r2SCAN gives an O atom (bonded to 2 Ga and 1 Zn; 3.97 Å from the defect) at an O vacancy holding one H (charge +1; as H on metal; the missing O was bonded to 1 Ga and 3 Zn; nearest metals Zn at 1.8 Å, Zn at 2.0 Å, Zn at 2.3 Å, Ga at 2.9 Å and Zn at 3.4 Å) in amorphous In-Ga-Zn oxide (In:Ga:Zn = 2:1:3) (remark: not checked against measurements; a learned potential made the glass; without the cell's charged background, about 0.2 eV higher per unit of positive charge; with the core hole its sign may differ) an O 1s BE shift (initial state only) vs. mean O BE of the defect-free film of 0.31 eV and an O 1s BE shift (initial state only, same atom, defective minus pristine) of -0.02 eV. r2SCAN gives an O atom (bonded to 2 Ga and 1 Zn; 2.92 Å from the defect) at an O vacancy holding one H (charge -1; as H on metal; the missing O was bonded to 3 Ga; nearest metals Ga at 1.9 Å, Ga at 2.0 Å, Ga at 2.5 Å, Ga at 2.9 Å and Zn at 3.0 Å) in a-GaZnO (Ga:Zn = 5:1) (remark: not checked against measurements; a learned potential made the glass; metals trap two of the electrons; includes a lasting rearrangement of the glass; without the cell's charged background, about 0.2 eV higher per unit of positive charge; with the core hole its sign may differ) an O 1s BE shift (initial state only) vs. mean O BE of the defect-free film of -0.76 eV and an O 1s BE shift (initial state only, same atom, defective minus pristine) of -0.12 eV. r2SCAN gives an O atom (bonded to 1 In and 2 Ga; 2.70 Å from the defect) at interstitial H (charge -1; as H on metal; nearest metals Ga at 1.6 Å, Ga at 2.9 Å, In at 3.0 Å, Zn at 3.5 Å and Ga at 3.5 Å) in a-InGaZnO (In:Ga:Zn = 3:2:1) (remark: not checked against measurements; a learned potential made the glass; usually not the lowest form at this charge; without the cell's charged background, about 0.2 eV higher per unit of positive charge; with the core hole its sign may differ) an O 1s BE shift (initial state only) vs. mean O BE of the defect-free film of 0.00 eV and an O 1s BE shift (initial state only, same atom, defective minus pristine) of -0.17 eV. r2SCAN gives an O atom (bonded to 4 In; 3.09 Å from the defect) at interstitial H (charge -1; as a hydroxyl; nearest metals In at 2.6 Å, In at 2.7 Å, In at 3.2 Å, In at 3.2 Å and In at 3.4 Å) in a-InZnO (In:Zn = 1:1) (remark: not checked against measurements; a learned potential made the glass; it may ionize in a larger cell; metals trap two of the electrons, and in HSE06 such forms are almost never as stable as charge +1; without the cell's charged background, about 0.2 eV higher per unit of positive charge; with the core hole its sign may differ) an O 1s BE shift (initial state only) vs. mean O BE of the defect-free film of -0.23 eV and an O 1s BE shift (initial state only, same atom, defective minus pristine) of -0.30 eV. r2SCAN gives an O atom (bonded to 3 Ga; 3.71 Å from the defect) at interstitial H (charge +1; as a hydroxyl; nearest metals Ga at 2.3 Å, Ga at 2.6 Å, Ga at 2.8 Å, Ga at 2.8 Å and Ga at 2.8 Å) in amorphous In-Ga oxide (In:Ga = 1:5) (remark: not checked against measurements; a learned potential made the glass; without the cell's charged background, about 0.2 eV higher per unit of positive charge; with the core hole its sign may differ) an O 1s BE shift (initial state only) vs. mean O BE of the defect-free film of 0.17 eV and an O 1s BE shift (initial state only, same atom, defective minus pristine) of 0.34 eV. r2SCAN predicts that an O atom (bonded to 3 Ga and 1 Zn; 3.11 Å from the defect) at an O vacancy (charge 0; the missing O was bonded to 2 Ga and 1 Zn; nearest metals Ga at 1.5 Å, Ga at 1.7 Å, Ga at 3.5 Å, Ga at 3.6 Å and Zn at 3.6 Å) in a-GaZnO (Ga:Zn = 1:1) (remark: not checked against measurements; a learned potential made the glass; includes a lasting rearrangement of the glass; with the core hole its sign may differ) has an O 1s BE shift (initial state only) vs. mean O BE of the defect-free film of 1.12 eV and an O 1s BE shift (initial state only, same atom, defective minus pristine) of -0.13 eV. r2SCAN predicts that an O atom (bonded to 1 In, 1 Ga and 1 Zn; 2.77 Å from the defect) at an O vacancy with one H 3.2 Å away (charge -1; as H on metal; the missing O was bonded to 3 In and 1 Ga; the metals nearest to the vacant site are Zn at 1.4 Å, In at 1.8 Å, In at 2.3 Å, Ga at 3.0 Å and Ga at 3.5 Å) in low-density non-crystalline InGaZnO₄ (mass density 5.53 g/cm³) (remark: not checked against measurements; a learned potential made the glass; metals trap two of the electrons, and in HSE06 such forms are almost never as stable as charge +1; includes a lasting rearrangement of the glass; without the cell's charged background, about 0.2 eV higher per unit of positive charge; with the core hole its sign may differ) has an O 1s BE shift (initial state only) vs. mean O BE of the defect-free film of -0.43 eV and an O 1s BE shift (initial state only, same atom, defective minus pristine) of 0.10 eV. r2SCAN gives an O atom (bonded to 1 In, 1 Ga and 1 Zn; 1.85 Å from the defect) at interstitial H (charge -1; as a hydroxyl; nearest metals Ga at 2.4 Å, Ga at 2.8 Å, Zn at 2.8 Å, In at 2.9 Å and In at 3.1 Å) in a-InGaZnO (In:Ga:Zn = 2:3:1) (remark: not checked against measurements; a learned potential made the glass; it may ionize in a larger cell; metals trap two of the electrons, and in HSE06 such forms are almost never as stable as charge +1; includes a lasting rearrangement of the glass; without the cell's charged background, about 0.2 eV higher per unit of positive charge; with the core hole its sign may differ) an O 1s BE shift (initial state only) vs. mean O BE of the defect-free film of -0.12 eV and an O 1s BE shift (initial state only, same atom, defective minus pristine) of 0.54 eV. r2SCAN gives an O atom (bonded to 3 Ga; 3.91 Å from the defect) at an O vacancy with one H 2.3 Å away (charge -1; as H on metal; the missing O was bonded to 1 In and 3 Ga; the metals nearest to the vacant site are Ga at 1.6 Å, Ga at 1.7 Å, Ga at 2.3 Å, In at 2.7 Å and Ga at 3.3 Å) in a-InGaO (In:Ga = 1:2) (remark: not checked against measurements; a learned potential made the glass; metals trap two of the electrons, and in HSE06 such forms are almost never as stable as charge +1; without the cell's charged background, about 0.2 eV higher per unit of positive charge; with the core hole its sign may differ) an O 1s BE shift (initial state only) vs. mean O BE of the defect-free film of -0.11 eV and an O 1s BE shift (initial state only, same atom, defective minus pristine) of -0.03 eV. r2SCAN predicts that an O atom (bonded to 4 Zn; 2.81 Å from the defect) at an O vacancy with one H 3.9 Å away (charge -1; as H on metal; the missing O was bonded to 1 Ga and 3 Zn; the metals nearest to the vacant site are Zn at 1.5 Å, Zn at 1.6 Å, Zn at 1.8 Å, Zn at 2.0 Å and Zn at 3.3 Å) in a-GaZnO (Ga:Zn = 1:2) (remark: not checked against measurements; a learned potential made the glass; metals trap two of the electrons, and in HSE06 such forms are almost never as stable as charge +1; without the cell's charged background, about 0.2 eV higher per unit of positive charge; with the core hole its sign may differ) has an O 1s BE shift (initial state only) vs. mean O BE of the defect-free film of 0.08 eV and an O 1s BE shift (initial state only, same atom, defective minus pristine) of 0.15 eV. r2SCAN gives an O atom (bonded to 1 In, 1 Ga and 1 Zn; 3.61 Å from the defect) at interstitial H (charge +1; as a hydroxyl; nearest metals Ga at 2.2 Å, Zn at 2.4 Å, Ga at 2.7 Å, In at 2.8 Å and In at 2.9 Å) in amorphous In-Ga-Zn oxide (In:Ga:Zn = 1:4:1) (remark: not checked against measurements; a learned potential made the glass; without the cell's charged background, about 0.2 eV higher per unit of positive charge; with the core hole its sign may differ) an O 1s BE shift (initial state only) vs. mean O BE of the defect-free film of 0.22 eV and an O 1s BE shift (initial state only, same atom, defective minus pristine) of 0.29 eV.